LiTbO2 (Pnma), (011) surface; r²SCAN (remark: 4f levels left out); VBM depth below vacuum: 5.26 eV
Heusler AlTiFe₂, double counting: fixed, kelvin: 600, wavelength: 532; r2SCAN+DMFT at 600 K with a fixed double counting; PM-phase bandgap Eg in the DMFT calculation of optical spectra: 0.0 eV; DMFT reflectance at 532 nm: 53 %; α(532 nm) from DMFT: 70.7 per μm; DMFT optical spectral weight below 0.5 eV relative to band theory: 75 %; solar absorptance αs of the smooth metallic surface (DMFT): 44 %; DMFT-calculated visible light transmission (VLT) through a 10 nm metal layer: 17 %
monoclinic GaMgCuSe₃ (Cm); DD-r2SCANH with spin-orbit coupling; DD-r2SCANH minimum direct gap minus fundamental gap: 0.00 eV
orthorhombic Ga₆Fe₆Zr (Immm); r²SCAN; cell volume per atom: 13.9 Å3/atom
tetragonal Tl₉Hg₂Cs (I4₁/amd); r²SCAN; theoretical density: 10.22 g/cm³; decomposition energy (negative if stable): 19 meV per atom; cohesive energy per atom: 1.76 eV per atom; electronic DOS g(EF): 0.55 per eV per atom
tetragonal ordered Mg₀.₈Cd₀.₂S (I-4m2); r2SCAN, of the electrons alone, at long wavelengths; Δn: 0.007; refractive index: 2.013
triclinic SnNiF₄ (P-1), temperature: 60; Boltzmann equation in r2SCAN+U; mean phonon Γ/ω at 60 K (r2SCAN+U BTE): 0.97 %; coherence fraction κC/κL at 60 K (r2SCAN+U, BTE): 0.90 %
orthorhombic Au₃Ba₂ (Cmcm); r2SCAN, with independent particles; optical constant k of the film at 193 nm: 1.44; n (film, λ = 193 nm): 1.05
orthorhombic strontium yttrium oxide (SrY₂O₄) (Pnma), temperature: 300, mass of: Sr, mass: 22.0; Boltzmann equation in r2SCAN, with Sr's mass set to 22; off-diagonal share of the phonon thermal conductivity at 300 K from r2SCAN Boltzmann transport with one atomic species assigned a different mass: 9.53 %; four-phonon contribution to the total scattering rate of heat-carrying phonons at 300 K with one element's mass modified (BTE, r2SCAN): 9.8 %; phonon mean free path at 50% cumulative lattice thermal conductivity at 300 K (BTE, r2SCAN, one element's mass changed): 18.6 nm; κph,a (300 K, r2SCAN BTE, modified mass for one atomic species): 3.15 W/m-K; r2SCAN lattice thermal conductivity κ_lat in the b direction at 300 K from the Boltzmann transport equation with one element's mass altered: 8.81 W/m-K; lattice thermal conductivity along the c axis at 300 K (BTE, r2SCAN, one element's mass modified): 3.10 W/m-K
ZnGaAsS (R3m); HSE06+D3; theoretical bandgap energy: 2.04 eV
monoclinic NbTiCrSe₄ (Cm); r²SCAN; shear elastic modulus: 43 GPa; Young's modulus: 106 GPa
orthorhombic HgLi₂SiO₄ (Pmn2₁), bands: hse06, direction: fastest, kelvin: 600, field: 100, length: 50; ensemble Monte Carlo (on r2SCAN's valleys corrected by HSE06); maximum of the electron velocity–field curve at 600 K: 1.701 10⁷ cm/s; electric field to reach 90% of the maximum electron drift velocity at 600 K: 520 kV/cm; threshold field Eth for peak electron velocity at 600 K: 740 kV/cm; 600 K electron velocity roll-off from the peak field Ep to 2E_p: 26 %; electron drift velocity at 100 kV/cm and 600 K: 0.39 10⁷ cm/s; average carrier energy for electrons at 600 K under a 100 kV/cm applied field: 0.086 eV